With r2SCAN, we obtain for the polar Pca2₁ phase of HfO2 with 3.12 cat.% Mg and compensating vacancies on 1.56% of O sites (one Hf31MgO63 quasi-random supercell as a single-domain (111) film, equibiaxial strain of +1%, Voigt axes set with 1 on the long axis and 3 on the polarization vector counted from the fluorite structure) (remark: not checked against measurements) a piezoelectric constant e33 of -1.18 C/m², a piezoelectric constant e31 of -2.19 C/m², a piezoelectric constant e32 of -1.52 C/m², a piezoelectric constant e15 of -0.38 C/m² and a piezoelectric constant e24 of 0.56 C/m². Calculations on polar orthorhombic (Pca21) Hf0.5Zr0.5O2 with Ti on 6.25% of the cation sites ((001) film at 0% biaxial strain, one quasi-random Hf15Zr15Ti2O64 cell, single domain, axis 1 the long one and 3 along the polarization as counted from fluorite) with LDA (remark: not checked against measurements) yield a piezoelectric constant e33 of -1.70 C/m², a piezoelectric constant e31 of -1.62 C/m², a piezoelectric constant e32 of -1.71 C/m², a piezoelectric constant e15 of -0.28 C/m² and a piezoelectric constant e24 of 0.80 C/m². With LDA, we obtain for Ce-alloyed polar Pca2₁ ZrO2 with Ce on 6.25% of cation sites (one Zr30Ce2O64 quasi-random supercell as a single-domain (111) film, equibiaxial strain of -1%, Voigt axes set with 1 on the long axis and 3 on the polarization vector counted from the fluorite structure) (remark: not checked against measurements) a piezoelectric constant e33 of -2.11 C/m², a piezoelectric constant e31 of -0.97 C/m², a piezoelectric constant e32 of -1.76 C/m², a piezoelectric constant e15 of -0.08 C/m² and a piezoelectric constant e24 of 0.81 C/m². Calculations on the polar Pca2₁ phase of Hf0.5Zr0.5O2 with 12.5 cat.% La and compensating vacancies on 3.12% of O sites (one Hf14Zr14La4O62 quasi-random supercell as a single-domain (001) film, equibiaxial strain of 0%, Voigt axes set with 1 on the long axis and 3 on the polarization vector counted from the fluorite structure) with PBEsol (remark: not checked against measurements) yield a piezoelectric constant e33 of -0.57 C/m², a piezoelectric constant e31 of -0.57 C/m², a piezoelectric constant e32 of -1.44 C/m², a piezoelectric constant e15 of 0.07 C/m² and a piezoelectric constant e24 of 0.63 C/m². Calculations on wurtzite GaN with In on 4.17% of the cation sites (stress-free, one quasi-random Ga46In2N48 cell, single domain) with r²SCAN+rVV10 (remark: not checked against measurements) yield a piezoelectric constant e33 of 0.82 C/m², a piezoelectric constant e31 of -0.45 C/m², a piezoelectric constant e15 of -0.32 C/m² and a piezoelectric constant e31,f of a clamped film of -0.66 C/m². With r²SCAN+rVV10, we obtain for wurtzite ZnO with Cd on 50% of the cation sites (stress-free, one quasi-random Zn24Cd24O48 cell, single domain) (remark: not checked against measurements; the gap is narrow, which makes responses unsure) a piezoelectric constant e33 of 1.63 C/m², a piezoelectric constant e31 of -0.65 C/m², a piezoelectric constant e15 of -0.55 C/m² and a piezoelectric constant e31,f of a clamped film of -1.83 C/m². With r2SCAN, we obtain for wurtzite Al0.67Sc0.33N with La on 8.33% of the cation sites (stress-free, one quasi-random Al28Sc16La4N48 cell, single domain) (remark: not checked against measurements) a piezoelectric constant e33 of 2.32 C/m², a piezoelectric constant e31 of -0.60 C/m², a piezoelectric constant e15 of -0.41 C/m² and a piezoelectric constant e31,f of a clamped film of -1.90 C/m². With HSE06, we obtain for wurtzite-type AlN with magnesium substituted on 33.3% and tantalum on 16.7% of the cation sites (zero stress, one Al24Mg16Ta8N48 special quasirandom structure (SQS), single-domain) (remark: not checked against measurements; functionals disagree widely) a piezoelectric constant e33 of 2.96 C/m². Calculations on wurtzite-type AlN with zinc substituted on 16.7% and silicon on 16.7% of the cation sites ((0001) film, -1% biaxial strain, one Al32Zn8Si8N48 SQS, single-domain) with r2SCAN (remark: not checked against measurements) yield a piezoelectric constant e33 of 0.98 C/m², a piezoelectric constant e31 of -0.57 C/m², a piezoelectric constant e15 of -0.36 C/m² and a piezoelectric constant e31,f of a clamped film of -0.83 C/m². With r²SCAN+rVV10, we obtain for the polar Pca2₁ phase of Hf0.5Zr0.5O2 with 3.12 cat.% Be and compensating vacancies on 1.56% of O sites (one Zr16Hf15BeO63 quasi-random supercell as a single-domain (111) film, equibiaxial strain of 0%, Voigt axes set with 1 on the long axis and 3 on the polarization vector counted from the fluorite structure) (remark: not checked against measurements) a piezoelectric constant e33 of -1.40 C/m², a piezoelectric constant e31 of -1.39 C/m², a piezoelectric constant e32 of -1.53 C/m², a piezoelectric constant e15 of -0.20 C/m² and a piezoelectric constant e24 of 0.67 C/m². Calculations on wurtzite GaN doped with 16.7% Yb on the cation sites (zero stress, one Ga40Yb8N48 special quasirandom structure (SQS), single-domain) with LDA (remark: not checked against measurements) yield a piezoelectric constant e33 of 1.34 C/m², a piezoelectric constant e31 of -0.55 C/m², a piezoelectric constant e15 of -0.32 C/m² and a piezoelectric constant e31,f of a clamped film of -1.10 C/m². Calculations on polar orthorhombic (Pca21) ZrO2 ((011) layer strained biaxially by -3%, no domain walls, long axis as 1 and polarization direction as 3, fluorite taken as the nonpolar reference) with LDA (remark: not checked against measurements) yield a piezoelectric constant e33 of -2.57 C/m², a piezoelectric constant e31 of -0.58 C/m², a piezoelectric constant e32 of -1.65 C/m², a piezoelectric constant e15 of 0.05 C/m² and a piezoelectric constant e24 of 1.08 C/m². With LDA, we obtain for wurtzite AlN doped with 8.33% Sc on the cation sites ((0001) film, 0% biaxial strain, one Al44Sc4N48 SQS, single-domain) (remark: not checked against measurements) a piezoelectric constant e33 of 1.90 C/m², a piezoelectric constant e31 of -0.71 C/m², a piezoelectric constant e15 of -0.34 C/m² and a piezoelectric constant e31,f of a clamped film of -1.46 C/m². With PBEsol, we obtain for the polar Pca2₁ phase of HfO2 with 6.25 cat.% Y and compensating vacancies on 1.56% of O sites (one Hf30Y2O63 quasi-random supercell as a single-domain (001) film, equibiaxial strain of +2%, Voigt axes set with 1 on the long axis and 3 on the polarization vector counted from the fluorite structure) (remark: not checked against measurements) a piezoelectric constant e33 of -1.89 C/m², a piezoelectric constant e31 of -2.67 C/m², a piezoelectric constant e32 of -1.69 C/m², a piezoelectric constant e15 of -0.54 C/m² and a piezoelectric constant e24 of 0.44 C/m². Calculations on wurtzite AlN doped with 8.33% B on the cation sites ((0001) film, -2% biaxial strain, one Al44B4N48 SQS, single-domain) with r²SCAN+rVV10 (remark: not checked against measurements) yield a piezoelectric constant e33 of 0.93 C/m², a piezoelectric constant e31 of -0.66 C/m², a piezoelectric constant e15 of -0.41 C/m² and a piezoelectric constant e31,f of a clamped film of -0.91 C/m². Calculations on Si-alloyed polar Pca2₁ Hf0.5Zr0.5O2 with Si on 6.25% of cation sites (one Hf15Zr15Si2O64 quasi-random supercell as a single-domain (111) film, equibiaxial strain of -2%, Voigt axes set with 1 on the long axis and 3 on the polarization vector counted from the fluorite structure) with r2SCAN (remark: not checked against measurements) yield a piezoelectric constant e33 of -2.22 C/m², a piezoelectric constant e31 of -2.33 C/m², a piezoelectric constant e32 of -2.15 C/m², a piezoelectric constant e15 of -0.45 C/m² and a piezoelectric constant e24 of 0.87 C/m².